First-principles data

compound  case  theory  core-level Al 2p3/2 binding-energy shift (relative to the substrate's own line) [eV]  initial-state part of the Al 2p3/2 shift (relative to the substrate's own line) [eV]  final-state (screening) part of the Al 2p3/2 shift (relative to the substrate's own line) [eV]
Al2O3(1-102) (α phase, clean surface)  surface Al atom (bonded to 6 O; 1.7 Å below the surface's top heavy atom; one of 10 alike)  r2SCAN ΔSCF on r2SCAN+rVV10 geometries  0.20  0.11  0.09